First-principles data

formula & space group & theory & calculated band gap [eV] & experimental value \\
\hline
HgAl2TeSe3 & P1 & r2SCAN+rVV10 & 1.72 & - \\
monoclinic SrRb3IO6 & C2/c, #15 & HSE06 & 3.60 & - \\
rhombohedral TcIn22Sc8MgS48 & R3, #146 & HSE06 & 2.03 & - \\
BaAlGeN3 & Pmc21 & HSE06 & 3.45 & - \\
BaBeO2 & Cmce & HSE06 & 5.58 & - \\
hexagonal Li8GeO6 & P6_3cm, #185 & HSE06 & 5.50 & - \\
tetragonal Au2Ta & P4/nmm, #129 & r2SCAN & 0.00 & - \\
orthorhombic Cd2InO5B & Pbam, #55 & HSE06 & 2.87 & - \\
orthorhombic Hf2O9As2 & Cmce, #64 & HSE06 & 6.12 & - \\
monoclinic In3IrNi & P2_1/m, #11 & PBEsol & 0.00 & - \\
monoclinic Mn16Ca7SiAs16 & Cm, #8 & HSE06 & 0.81 & - \\
CuAlTe2 & Pna21 & HSE06 & 2.16 & CuAlTe2 (chalcopyrite, I-42d): band gap = 2.06 eV (300 K) \\